DFT results

When cubic MoRu3 in Fm-3m is calculated with RPBE (remark: doubtful: the cell and its end members may not have kept one structure), the ΔE_mix vs. Im-3m Mo and Im-3m Ru is -47.04 meV atom⁻¹.
We ran DFT-r2SCAN on MoRu in Pm-3m (remark: doubtful) and found that its ΔE_mix vs. Im-3m Mo and Im-3m Ru is 0.065 meV atom⁻¹.